Relaxed structures from a DFT study of an extra F atom in amorphous Ta36Si14N50

They can include metastable forms, forms that only their symmetry keeps from distorting, and reference structures, such as a clean host or a free molecule. Many lattices were held, and may come from another functional. Learned potentials proposed many of the starting structures, and made any amorphous part.

A cell of the glass with one added F atom (1 F, 56 N, 16 Si and 40 Ta atoms), relaxed in r2SCAN:
113
Lattice="11.0577 0.0484 -0.0249 0.0486 11.1863 -0.1734 -0.0242 -0.1724 11.2624" pbc="T T T"
Si 7.686 10.688 0.034
N 10.204 1.581 0.126
N 4.213 6.02 0.069
N 7.975 6.105 0.141
N 1.912 1.328 0.318
N 1.806 4.101 0.337
Ta 10.306 10.542 0.278
Ta 5.995 1.59 0.435
Ta 9.744 7.439 0.39
N 3.764 8.754 0.509
N 1.239 9.792 0.821
N 7.293 3.156 0.853
Si 2.575 2.771 1.122
Si 8.056 4.685 1.135
N 4.322 2.75 1.17
Ta 5.334 10.144 1.183
N 9.676 4.036 1.449
Ta 4.654 7.164 1.643
N 6.304 8.251 1.561
Ta 8.936 1.904 1.87
N 10 9.07 1.888
N 3.496 10.988 1.9
Ta 5.354 4.192 2.2
Ta 2.605 8.929 2.222
N 9.983 6.574 2.335
Ta 7.905 9.2 2.262
Ta 1.452 0.344 2.439
N 7.162 5.204 2.539
Si 6.82 0.529 2.683
Si 10.415 4.987 2.671
Si 10.264 10.715 2.741
N 2.339 2.312 2.794
F 0.943 4.651 2.846
N 4.07 5.518 2.761
N 1.37 7.53 2.847
Ta 4.442 1.35 3.012
Si 10.787 7.932 3.002
N 10.664 1.734 3.067
N 7.947 7.971 3.825
N 8.136 2.542 3.925
N 5.208 3.321 3.935
Ta 2.845 6.593 3.897
Ta 7.983 6.045 4.082
N 9.841 4.862 4.263
Si 4.088 8.768 4.251
Ta 1.003 2.305 4.377
N 10.494 8.63 4.544
N 1.817 0.456 4.577
Ta 9.23 0.937 4.659
Si 8.938 3.629 5.048
N 4.566 0.87 5.081
Ta 0.466 10.335 5.137
Ta 6.435 1.993 5.205
Si 5.017 4.44 5.227
N 6.323 5.669 5.178
N 7.328 0.02 5.291
Ta 8.453 9.346 5.327
N 3.755 5.501 5.532
N 1.343 6.372 5.469
N 10.25 2.616 5.736
Ta 5.521 10.476 5.867
N 6.564 8.634 5.95
Ta 0.466 4.405 6.082
Ta 5.238 7.183 6.1
N 9.747 10.938 6.103
N 1.862 2.743 6.264
Ta 10.96 7.71 6.286
Ta 2.711 0.894 6.417
N 5.368 3.409 6.562
Si 2.615 6.106 6.643
Ta 7.288 4.492 6.785
N 7.848 2.551 7.042
N 9.198 8.397 7.035
N 1.32 10.859 7.027
Si 9.492 5.709 7.114
N 4.013 10.51 7.17
Ta 7.969 0.559 7.346
N 3.504 7.388 7.359
Ta 2.568 9.167 7.487
N 1.746 5.084 7.653
Ta 9.793 3.053 7.893
Ta 7.374 8.733 7.918
Ta 10.498 10.171 7.898
N 6.5 10.602 7.94
N 0.669 8.161 8.086
N 3.583 1.785 8.188
Ta 1.999 3.192 8.3
Si 6.27 6.43 8.389
Ta 5.118 3.376 8.587
N 9.414 0.817 8.675
Ta 0.339 5.967 8.937
Ta 4.889 0.42 8.968
N 6.54 4.767 8.964
N 0.506 2.33 9.302
N 5.701 7.847 9.309
N 3.51 4.14 9.398
Ta 8.539 5.392 9.401
N 2.872 9.271 9.406
N 6.138 1.919 9.533
Si 9.073 8.93 9.835
N 0.563 10.623 9.797
N 8.919 3.461 9.857
N 2.005 6.569 10.138
Ta 3.881 7.559 10.101
Ta 0.945 8.534 10.068
Ta 8.342 1.646 10.294
Si 0.546 1.062 10.447
N 10.402 5.638 10.625
Si 2.778 5.057 10.685
Ta 10.85 3.754 10.757
N 4.678 -0.059 10.854
Ta 7.083 7.73 10.893
Ta 2.777 10.458 11.051

A cell of the glass with one added F atom (1 F, 56 N, 16 Si and 40 Ta atoms), relaxed in r2SCAN:
113
Lattice="10.7636 0.2143 0.0063 0.2083 11.085 0.1058 0.0055 0.1071 11.3319" pbc="T T T"
N 2.918 5.914 0.148
N 0.25 1.336 0.232
N 4.65 3.746 0.162
Si 8.239 5.705 0.214
N 0.635 8.551 0.167
Ta 1.171 4.938 0.265
N 5.546 1.046 0.444
Ta 2.243 1.933 0.52
Ta 4.525 7.193 0.474
Ta 9.285 8.295 0.928
N 9.245 10.434 0.884
N 2.618 10.783 0.898
Ta 0.565 10.412 1.032
Si 8.154 2.271 1.585
N 1.257 3.427 1.619
Ta 6.324 9.006 1.719
Si 4.643 4.24 1.806
Si 9.935 5.965 1.846
N 5.326 5.816 1.901
Ta 1.071 7.587 2.118
N 3.522 1.867 2.216
N 3.144 8.181 2.188
N 4.836 10.303 2.181
Ta 10.604 2.161 2.343
Si 3.161 9.91 2.345
Ta 5.563 0.993 2.389
Ta 7.272 6.401 2.494
N 8.099 8.538 2.658
Ta 8.818 10.9 2.829
N 3.325 4.763 2.92
N 5.495 3.173 2.967
Si 2.172 1.303 3.14
Si 7.179 3.737 3.072
Ta 1.135 4.711 3.272
Ta 4.022 6.767 3.255
N 10.16 3.601 3.784
N 2.719 10.781 3.846
N 5.771 7.739 3.878
Ta 9.678 7.741 3.893
Ta 0.608 10.175 3.902
N 6.872 0.283 3.997
Si 9.058 4.962 4.018
N 10.014 0.929 4.052
Ta 3.741 3.335 4.237
N 1.889 2.606 4.305
N 8.093 6.409 4.444
Ta 7.157 9.247 4.494
N 9.347 9.677 4.56
F 4.492 1.299 4.697
Ta 8.818 2.32 4.836
Ta 1.599 7.307 5.061
N 1.761 5.202 5.152
N 3.652 7.027 5.275
Si 5.098 7.883 5.581
N 1.749 9.313 5.616
N 5.305 9.667 5.649
Ta 0.335 3.76 5.757
N 4.359 4.1 5.875
N 10.467 7.536 5.904
Ta 3.43 10.687 5.927
Ta 6.292 0.469 5.967
N 7.15 2.355 6.2
Ta 8.738 6.2 6.374
N 10.08 2.231 6.529
Ta 9.393 9.413 6.542
N 2.008 0.901 6.593
N 7.152 4.971 6.701
Ta 2.878 5.377 6.816
Ta 5.795 3.61 7.179
N 5.468 7.372 7.226
Ta 6.86 9.032 7.234
N 8.153 10.96 7.178
N 4.528 0.837 7.254
Si 0.425 0.937 7.256
N 10.14 5 7.32
N 2.009 3.554 7.354
Si 1.57 9.312 7.364
Ta 8.562 3.467 7.51
N 3.256 9.491 7.602
N 10.928 10.583 7.628
Ta 0.454 6.594 7.817
Ta 2.984 1.901 8.236
Si 8.039 1.049 8.371
Ta 6.612 6.112 8.366
Si 8.665 7.664 8.548
N 2.964 6.495 8.606
Si 5.495 10.84 8.603
N 4.371 3.364 8.709
N 1.011 8.386 8.707
N 0.876 1.577 8.807
Ta 0.716 3.986 8.842
Ta 4.422 8.401 8.789
N 6.976 3.908 9.085
N 6.489 0.872 9.217
N 9.682 3.335 9.546
N 9.144 0.536 9.671
Ta 10.429 9.77 9.703
Ta 3.967 5.159 9.836
N 0.525 5.855 9.799
Si 10.364 1.762 9.991
N 5.441 6.603 10.053
N 8.963 8.585 10.146
N 3.533 1.334 10.167
Ta 5.509 2.574 10.292
Si 8.216 3.848 10.331
Ta 1.893 7.477 10.32
N 1.969 3.602 10.373
Ta 7.014 7.925 10.574
N 3.533 8.769 10.626
N 6.338 9.875 11.105
Ta 4.403 10.684 11.112
Ta 7.406 0.307 11.216
N 7.584 2.527 11.236

A cell of the glass after its guest was taken out (56 N, 16 Si and 40 Ta atoms), relaxed in r2SCAN:
112
Lattice="10.7636 0.2143 0.0063 0.2083 11.085 0.1058 0.0055 0.1071 11.3319" pbc="T T T"
N 0.244 1.336 0.232
N 4.649 3.751 0.166
Si 8.259 5.707 0.23
N 2.914 5.918 0.151
N 0.64 8.547 0.17
Ta 1.167 4.95 0.284
N 5.55 1.038 0.439
Ta 2.24 1.934 0.507
Ta 4.551 7.175 0.493
Ta 9.301 8.278 0.924
N 9.234 10.419 0.89
N 2.617 10.76 0.877
Ta 0.572 10.418 1.025
Si 8.186 2.268 1.572
N 1.288 3.412 1.631
Ta 6.333 9.007 1.683
Si 4.633 4.214 1.824
N 5.31 5.8 1.918
Si 9.95 5.946 1.883
Ta 1.077 7.58 2.14
N 4.84 10.292 2.148
N 3.533 1.852 2.165
N 3.173 8.15 2.192
Si 3.165 9.888 2.33
Ta 5.56 0.989 2.439
Ta 10.608 2.18 2.353
Ta 7.242 6.409 2.503
N 8.085 8.493 2.64
Ta 8.826 10.936 2.82
N 5.544 3.164 2.929
Si 7.215 3.738 3.027
N 3.351 4.692 2.967
Si 2.226 1.316 3.16
Ta 1.212 4.705 3.283
Ta 3.983 6.708 3.285
N 10.212 3.601 3.815
N 2.719 10.774 3.811
N 5.75 7.705 3.893
Ta 9.643 7.744 3.901
Ta 0.609 10.156 3.894
N 6.839 0.272 3.979
Si 9.06 4.942 4.032
N 10.051 0.936 4.054
N 1.963 2.599 4.341
Ta 3.855 3.196 4.301
N 8.075 6.385 4.445
Ta 7.123 9.247 4.47
N 9.317 9.687 4.535
Ta 8.825 2.317 4.845
Ta 1.57 7.326 5.07
N 1.694 5.242 5.203
N 3.629 7.005 5.292
Si 5.075 7.872 5.583
N 1.745 9.324 5.601
N 5.293 9.653 5.644
Ta 0.325 3.765 5.775
Ta 6.205 0.52 5.909
N 4.338 4.112 5.898
N 10.435 7.551 5.902
Ta 3.428 10.735 5.882
N 7.161 2.366 6.173
Ta 8.731 6.192 6.364
N 10.093 2.241 6.539
Ta 9.369 9.448 6.527
N 1.999 0.899 6.604
N 7.144 4.97 6.702
Ta 2.871 5.402 6.824
N 8.13 10.974 7.145
N 4.516 0.882 7.241
Ta 5.785 3.599 7.171
N 5.46 7.378 7.226
Ta 6.839 9.06 7.215
Si 0.423 0.935 7.266
N 10.128 5.007 7.336
N 1.991 3.566 7.365
Si 1.579 9.323 7.352
Ta 8.553 3.463 7.505
N 3.266 9.511 7.601
N 10.919 10.581 7.619
Ta 0.432 6.619 7.82
Ta 2.975 1.913 8.238
Si 8.024 1.049 8.351
Ta 6.605 6.114 8.362
Si 8.654 7.684 8.531
N 2.97 6.505 8.61
Si 5.487 10.869 8.579
N 4.371 3.366 8.717
N 1.028 8.4 8.71
N 0.874 1.572 8.818
Ta 4.41 8.427 8.771
Ta 0.704 4.008 8.856
N 6.975 3.922 9.088
N 6.481 0.884 9.205
N 9.677 3.335 9.546
N 9.134 0.535 9.657
Ta 10.433 9.772 9.7
Ta 3.963 5.158 9.85
N 0.526 5.869 9.813
Si 10.356 1.762 9.991
N 5.45 6.588 10.062
N 8.962 8.596 10.137
N 3.523 1.346 10.174
Ta 5.508 2.577 10.307
Si 8.213 3.854 10.333
Ta 1.926 7.495 10.315
N 1.965 3.615 10.383
Ta 7.028 7.902 10.576
N 3.57 8.758 10.637
N 6.354 9.865 11.076
Ta 4.415 10.716 11.123
Ta 7.404 0.308 11.2
N 7.589 2.527 11.236

A cell of the glass with one added F atom (1 F, 56 N, 16 Si and 40 Ta atoms), relaxed in r2SCAN:
113
Lattice="10.9999 0.1486 -0.1137 0.1466 11.0751 -0.1838 -0.1111 -0.1854 11.3589" pbc="T T T"
N 8.373 5.986 -0.117
N 5.015 2.109 0.091
Si 10.12 2.512 0.142
N 9.585 9.67 0.247
N 7.558 0.591 0.293
Si 2.084 3.863 0.305
N 4.569 5.142 0.255
N 0.814 2.669 0.366
N 1.634 5.508 0.422
Ta 0.538 8.857 0.581
Ta 5.839 9.102 0.644
Ta 8.686 7.826 0.756
N 2.771 0.514 0.95
Ta 3.486 6.873 1.048
Si 6.237 1.302 1.051
Ta 8.197 4.225 1.08
N 4.081 8.737 1.494
Ta 9.501 0.304 1.564
N 9.351 2.457 1.659
Ta 5.01 3.926 1.679
N 2.949 3.428 1.8
N 1.715 7.792 1.832
N 5.61 11.067 1.793
N 9.771 4.939 1.897
N 6.63 5.316 1.872
N 6.71 2.679 2.038
N 7.298 8.862 2.027
Ta 0.289 6.152 2.066
Ta 1.62 1.976 2.36
N 9.926 7.757 2.355
Ta 3.708 10.431 2.412
Si 0.562 10.477 2.891
N 8.076 0.448 2.978
Ta 6.977 7.004 2.973
Ta 10.295 3.49 3.22
Si 4.499 5.978 3.297
N 1.895 0.262 3.428
Ta 6.661 10.274 3.516
Si 7.342 1.99 3.568
Ta 2.242 7.22 3.814
Ta 2.661 4.205 3.876
N 2.993 9.105 4.052
N 1.095 2.76 4.163
N 6.03 8.432 4.191
N 4.703 10.829 4.21
N 8.845 2.484 4.435
Ta 10.033 8.028 4.379
N 0.154 9.728 4.427
Ta 9.333 0.091 4.542
N 3.82 2.44 4.477
Si 0.287 5.598 4.545
N 8.196 6.722 4.607
N 8.435 9.584 4.728
Ta 2.845 0.599 5.315
Ta 5.577 1.386 5.274
Si 6.084 4.132 5.424
Ta 4.493 8.907 5.458
Ta 4.142 5.978 5.722
Ta 1.54 9.142 5.823
Ta 7.412 8.141 5.875
Ta 0.856 3.547 6.019
N 2.814 7.539 6.018
Si 8.759 2.474 6.23
N 2.583 4.722 6.214
Ta 9.284 5.699 6.219
N 6.094 10.322 6.229
N 9.697 0.917 6.423
Ta 3.867 3.153 6.459
N 7.414 4.48 6.529
N 2.048 1.945 6.628
N 5.543 7.326 6.558
N 3.243 10.293 6.661
N 9.925 3.696 6.751
Ta 1.324 6.392 7.021
Ta 7.697 -0.006 7.157
Ta 9.877 8.51 7.345
N 8.085 7.009 7.495
N 0.63 9.825 7.528
Ta 6.569 2.662 7.729
Ta 6.329 5.831 7.745
N 10.49 6.64 7.69
Ta 4.794 0.299 7.809
Si 10.536 0.333 7.863
F 1.079 3.769 8.155
N 4.482 2.373 8.315
N 9.342 10.456 8.275
N 6.703 0.675 8.668
Ta 2.371 2.182 8.729
Ta 2.319 9.741 8.734
Ta 10.011 3.41 8.813
N 0.275 1.435 8.921
N 1.869 6.33 9.041
N 3.704 8.336 8.985
N 4.807 5.723 9.204
Si 5.149 9.302 9.151
Ta 8.993 6.359 9.3
N 2.936 0.456 9.583
Si 7.526 3.982 9.616
N 10.574 4.968 9.649
Si 3.455 6.793 9.703
Si 7.11 8.215 9.843
Ta 4.853 3.747 9.886
N 2.791 3.379 10.192
Ta 8.487 10.483 10.168
Si 0.741 5.926 10.334
N 1.33 9.324 10.349
N 8.842 3.193 10.593
N 4.988 10.214 10.636
N 10.583 7.195 10.913
Ta 1.027 0.327 11.014
N 10.007 0.693 10.959
Si 3.898 0.527 11.103
Ta 6.218 6.004 11.066

A cell of the glass after its guest was taken out (56 N, 16 Si and 40 Ta atoms), relaxed in r2SCAN:
112
Lattice="10.9999 0.1486 -0.1137 0.1466 11.0751 -0.1838 -0.1111 -0.1854 11.3589" pbc="T T T"
N 8.41 5.985 -0.111
N 5.014 2.131 0.074
Si 10.121 2.512 0.116
N 9.612 9.646 0.235
N 7.539 0.551 0.277
N 0.83 2.658 0.329
Si 2.121 3.846 0.32
N 4.577 5.153 0.27
N 1.657 5.487 0.422
Ta 0.565 8.82 0.537
Ta 5.844 9.141 0.62
Ta 8.695 7.824 0.75
N 2.766 0.539 0.937
Si 6.228 1.301 1.026
Ta 8.235 4.218 1.091
Ta 3.508 6.863 1.06
N 4.096 8.734 1.469
Ta 9.515 0.291 1.558
N 9.385 2.442 1.658
Ta 5.049 3.952 1.698
N 1.718 7.759 1.816
N 5.608 11.076 1.78
N 2.964 3.428 1.85
N 9.818 4.899 1.929
N 6.667 5.321 1.857
N 6.731 2.669 2.019
N 7.294 8.855 2.01
Ta 0.324 6.109 2.073
N 9.941 7.715 2.338
Ta 1.619 1.961 2.374
Ta 3.708 10.424 2.402
Si 0.568 10.461 2.87
N 8.073 0.423 2.955
Ta 6.954 7.008 2.962
Ta 10.368 3.41 3.208
N 1.906 0.227 3.422
Si 4.503 5.918 3.371
Si 7.357 1.969 3.549
Ta 6.643 10.28 3.502
Ta 2.244 7.192 3.828
Ta 2.561 4.215 3.892
N 3.005 9.056 4
N 5.999 8.442 4.175
N 4.653 10.873 4.191
N 1.137 2.598 4.334
N 8.877 2.422 4.417
Ta 10.043 7.991 4.353
N 0.149 9.718 4.405
Ta 9.326 0.07 4.523
N 3.844 2.502 4.624
Si 0.284 5.544 4.578
N 8.186 6.725 4.588
N 8.43 9.566 4.708
Ta 2.812 0.791 5.28
Ta 5.586 1.396 5.273
Si 6.075 4.143 5.381
Ta 4.459 8.967 5.431
Ta 4.106 6.025 5.81
Ta 1.521 9.165 5.8
Ta 7.394 8.137 5.855
N 2.789 7.586 6.034
Si 8.777 2.427 6.201
Ta 0.871 3.511 6.174
Ta 9.262 5.703 6.212
N 6.063 10.365 6.189
N 9.705 0.883 6.423
N 2.584 4.75 6.388
N 7.391 4.548 6.485
Ta 3.917 3.235 6.578
N 5.544 7.337 6.551
N 3.193 10.365 6.602
N 9.909 3.713 6.689
N 2.169 1.988 6.855
Ta 1.336 6.38 7.04
Ta 7.804 11.058 6.97
Ta 9.86 8.495 7.331
N 8.096 7.026 7.483
N 0.623 9.798 7.53
Ta 6.626 2.699 7.684
N 10.488 6.64 7.681
Ta 4.753 0.393 7.777
Ta 6.341 5.84 7.762
Si 10.481 0.261 7.871
N 4.556 2.416 8.333
N 9.294 10.404 8.271
N 6.678 0.7 8.636
Ta 10.05 3.407 8.71
Ta 2.375 9.781 8.693
Ta 1.929 2.286 8.847
N 0.135 1.335 9.002
N 1.897 6.328 9.036
N 3.717 8.346 8.96
Si 5.14 9.354 9.124
N 4.814 5.723 9.215
Ta 9.026 6.348 9.29
N 2.836 0.526 9.549
Si 7.573 3.974 9.617
N 10.68 4.931 9.556
Si 3.476 6.809 9.707
Si 7.083 8.2 9.831
Ta 4.884 3.747 9.902
N 2.82 3.392 10.185
Ta 8.485 10.432 10.176
Si 0.782 5.902 10.322
N 1.351 9.344 10.324
N 8.855 3.209 10.606
N 4.944 10.257 10.608
N 10.613 7.171 10.873
Ta 1.009 0.323 11.012
N 9.992 0.679 10.975
Si 3.858 0.58 11.052
Ta 6.246 5.988 11.063

A cell of the glass after its guest was taken out (56 N, 16 Si and 40 Ta atoms), relaxed in r2SCAN:
112
Lattice="10.9999 0.1486 -0.1137 0.1466 11.0751 -0.1838 -0.1111 -0.1854 11.3589" pbc="T T T"
N 8.408 5.988 -0.113
N 5.011 2.132 0.075
Si 10.12 2.515 0.116
N 9.609 9.65 0.241
N 7.539 0.555 0.28
N 0.828 2.659 0.335
Si 2.117 3.847 0.314
N 4.577 5.151 0.266
N 1.658 5.489 0.42
Ta 0.562 8.825 0.546
Ta 5.845 9.138 0.622
Ta 8.693 7.824 0.751
N 2.766 0.539 0.938
Si 6.226 1.302 1.028
Ta 8.231 4.221 1.088
Ta 3.507 6.864 1.059
N 4.095 8.735 1.47
Ta 9.513 0.295 1.561
N 9.379 2.447 1.657
Ta 5.043 3.948 1.693
N 2.96 3.432 1.844
N 1.72 7.763 1.819
N 5.607 11.076 1.784
N 9.811 4.906 1.929
N 6.662 5.32 1.857
N 6.727 2.67 2.02
N 7.294 8.856 2.012
Ta 0.324 6.111 2.073
N 9.943 7.718 2.339
Ta 1.619 1.967 2.376
Ta 3.707 10.425 2.4
Si 0.567 10.465 2.874
N 8.073 0.426 2.959
Ta 6.956 7.007 2.962
Ta 10.356 3.417 3.209
N 1.905 0.233 3.419
Si 4.501 5.923 3.365
Si 7.353 1.971 3.55
Ta 6.645 10.278 3.507
Ta 2.244 7.197 3.83
Ta 2.57 4.215 3.892
N 3.002 9.067 4.01
N 6.003 8.439 4.176
N 4.66 10.863 4.194
N 1.122 2.622 4.318
N 8.871 2.426 4.419
Ta 10.042 7.995 4.351
N 0.148 9.717 4.407
Ta 9.326 0.073 4.526
N 3.831 2.489 4.605
Si 0.285 5.55 4.576
N 8.188 6.724 4.589
N 8.431 9.567 4.709
Ta 2.822 0.742 5.289
Ta 5.583 1.394 5.274
Si 6.077 4.148 5.383
Ta 4.466 8.957 5.44
Ta 4.109 6.019 5.801
Ta 1.525 9.17 5.801
Ta 7.396 8.137 5.856
N 2.789 7.582 6.035
Si 8.773 2.431 6.205
Ta 0.87 3.515 6.168
Ta 9.265 5.702 6.21
N 6.067 10.359 6.194
N 9.705 0.886 6.425
N 2.584 4.746 6.379
N 7.396 4.539 6.486
Ta 3.91 3.221 6.555
N 5.543 7.338 6.554
N 3.206 10.353 6.618
N 9.911 3.712 6.692
N 2.165 1.981 6.83
Ta 1.339 6.379 7.04
Ta 7.807 11.059 6.971
Ta 9.859 8.497 7.333
N 8.096 7.022 7.482
N 0.625 9.8 7.531
Ta 6.618 2.698 7.685
N 10.489 6.641 7.678
Ta 4.758 0.389 7.785
Ta 6.344 5.84 7.758
Si 10.485 0.264 7.872
N 4.538 2.418 8.326
N 9.296 10.409 8.274
N 6.677 0.702 8.637
Ta 10.06 3.407 8.711
Ta 2.368 9.774 8.703
Ta 1.954 2.275 8.83
N 0.15 1.336 9.001
N 1.898 6.329 9.035
N 3.719 8.346 8.967
Si 5.144 9.351 9.129
N 4.816 5.723 9.212
Ta 9.027 6.349 9.289
N 2.841 0.518 9.551
Si 7.574 3.971 9.612
N 10.681 4.934 9.555
Si 3.478 6.808 9.707
Si 7.087 8.201 9.834
Ta 4.881 3.75 9.894
N 2.815 3.393 10.177
Ta 8.485 10.435 10.179
Si 0.781 5.907 10.323
N 1.346 9.338 10.326
N 8.857 3.211 10.604
N 4.947 10.256 10.613
N 10.612 7.173 10.877
Ta 1.008 0.32 11.017
N 9.99 0.683 10.975
Si 3.859 0.578 11.055
Ta 6.245 5.99 11.062

A cell of the glass with one added F atom (1 F, 56 N, 16 Si and 40 Ta atoms), relaxed in r2SCAN:
113
Lattice="10.9999 0.1486 -0.1137 0.1466 11.0751 -0.1838 -0.1111 -0.1854 11.3589" pbc="T T T"
N 8.356 6.027 -0.06
Si 10.189 2.511 0.037
N 7.582 0.605 0.185
N 5.029 2.151 0.195
N 9.612 9.656 0.288
N 0.883 2.579 0.357
Si 2.087 3.829 0.364
N 4.545 5.18 0.378
N 1.426 5.394 0.385
Ta 0.542 8.767 0.603
Ta 5.831 9.094 0.69
Ta 8.688 7.829 0.824
Si 6.296 1.299 1.038
N 2.813 0.518 1.075
Ta 8.232 4.232 1.103
Ta 3.528 6.886 1.163
Ta 9.578 0.347 1.532
N 9.392 2.465 1.556
N 4.12 8.728 1.597
Ta 5.042 3.907 1.759
N 5.659 11.082 1.81
N 2.933 3.459 1.9
N 6.654 5.286 1.887
N 1.725 7.704 1.851
N 6.788 2.66 2.046
N 9.75 4.936 2.004
Ta 0.3 6.067 2.1
N 7.321 8.847 2.071
N 9.986 7.729 2.344
Ta 1.622 1.952 2.421
Ta 3.734 10.43 2.501
Si 0.635 10.402 2.819
N 8.124 0.37 2.926
Ta 6.915 6.988 2.981
Ta 10.382 3.399 3.182
N 1.91 0.225 3.501
Si 7.397 1.919 3.541
Si 4.505 5.883 3.46
Ta 6.654 10.258 3.459
Ta 2.471 4.266 3.906
Ta 2.246 7.188 3.859
N 2.993 9.052 4.072
N 5.962 8.474 4.239
N 8.959 2.328 4.328
N 4.7 10.898 4.273
Ta 9.583 11.084 4.273
N 1.116 2.624 4.351
Ta 9.994 7.962 4.404
N 0.196 9.627 4.351
N 3.87 2.478 4.639
Si 0.223 5.534 4.624
N 8.165 6.665 4.567
N 8.403 9.53 4.699
Ta 2.792 0.863 5.287
Ta 5.641 1.431 5.352
Si 6.009 4.218 5.402
Ta 4.456 8.998 5.5
Ta 1.482 9.127 5.834
Ta 4.048 6.071 5.869
Ta 7.344 8.051 5.859
Si 8.989 2.3 6.052
N 2.713 7.585 6.095
N 10.008 0.902 6.344
Ta 0.793 3.524 6.252
Ta 9.153 5.674 6.257
N 2.511 4.77 6.359
N 7.451 1.731 6.545
N 5.994 10.492 6.468
Ta 7.985 10.727 6.474
Ta 3.883 3.307 6.552
N 7.235 4.61 6.591
N 5.458 7.408 6.623
N 3.08 10.411 6.625
N 9.739 3.686 6.71
N 2.118 2.035 6.782
Ta 1.29 6.348 7.078
Ta 9.829 8.414 7.34
N 8.021 7.023 7.511
N 0.485 9.588 7.563
N 10.427 6.54 7.741
Si 10.511 0.182 7.85
Ta 4.511 0.389 7.833
Ta 6.364 2.876 7.799
Ta 6.205 5.919 7.885
N 9.155 10.538 8.203
N 4.318 2.48 8.386
N 0.806 3.666 8.465
F 6.321 0.926 8.843
Ta 2.129 2.224 8.836
Ta 9.951 3.978 8.797
Ta 2.188 9.887 8.757
N 0.655 0.799 8.959
N 3.59 8.437 9.04
N 1.792 6.35 9.088
Si 5.03 9.383 9.197
N 4.716 5.836 9.355
Ta 8.939 6.419 9.35
Si 7.427 4.068 9.688
N 2.967 0.538 9.755
Si 3.336 6.901 9.805
Si 7.002 8.231 9.835
Ta 4.771 3.837 9.986
Ta 8.559 10.393 10.186
N 2.843 3.383 10.3
Si 0.59 5.841 10.269
N 1.303 9.294 10.387
N 9.082 3.419 10.533
N 5.007 10.245 10.713
N 10.045 0.682 10.894
N 10.494 7.171 10.851
Ta 1.079 0.242 11.095
Si 3.921 0.562 11.205
Ta 6.185 6.049 11.158
